Calculated properties

formula & space group & theory & formation energy per atom [eV atom⁻¹] & measured \\
\hline
Zr2In3 & P4/m & r²SCAN & -0.42 & - \\
monoclinic wolframite-type copper tungstate & - & r²SCAN & -1.78 & CuWO4 (P-1): formation enthalpy = -1105 kJ/mol, or -1.9088 eV/atom (298 K) \\
NaTcCl$_{6}$ & R$\bar{3}$ & r2SCAN+rVV10 & -1.19 & - \\
ZrReTc & Imma & r²SCAN & -0.35 & - \\
Gd3CNH2 & P-3m1 & r2SCAN+rVV10 & -0.87 & - \\
Nb$_{7}$N$_{12}$ & P$\bar{6}$ & r²SCAN & -0.85 & - \\
TaMoCo$_{3}$Si & P6$_{3}$mc & r²SCAN & -0.29 & - \\
MnSiO4 & C2/m & r2SCAN+U & -2.35 & - \\
LiCd4As3 & Imm2 & r²SCAN & -0.23 & - \\
PbHgF$_{8}$ & C2/m & r²SCAN & -1.52 & - \\
YFe$_{2}$B$_{2}$ & Fddd & PBE & -0.41 & - \\
Th$_{2}$SbTe & R$\bar{3}$m & r²SCAN & -1.14 & - \\
VCoSb & F$\bar{4}$3m & r²SCAN & -0.18 & - \\
(NS$_{2}$F$_{2}$)(AsF$_{6}$) & P2$_{1}$/m & r2SCAN+D4 & -1.64 & - \\
AgF2 & Cmce & r2SCANh & -1.33 & AgF2 (Pbca): formation enthalpy = -354 kJ/mol (298.15 K) \\
KSn$_{2}$I$_{5}$ & Ima2 & r2SCAN+rVV10 & -0.81 & - \\
Fr$_{2}$KYCl$_{6}$ & C2/m & r2SCAN0 & -2.51 & - \\
Na$_{2}$TiSb$_{2}$O$_{8}$ & C2/m & r2SCAN+rVV10 & -2.08 & - \\
Cs5Cr2Nb3S10 & P-6m2 & r2SCAN+rVV10 & -1.28 & - \\
ReCoP & Pnma & PBE & -0.35 & - \\
K$_{2}$Fe$_{4}$O$_{7}$ & P$\bar{3}$1m & r2SCAN+U & -1.77 & - \\
Co3CrO4(OH)4 & P212121 & r2SCAN+rVV10 & -1.42 & - \\
trirutile iron tellurate & - & r2SCAN+U & -1.51 & - \\
NaCl-type rubidium hydride & - & PBE & -0.16 & formation enthalpy = -54 kJ/mol \\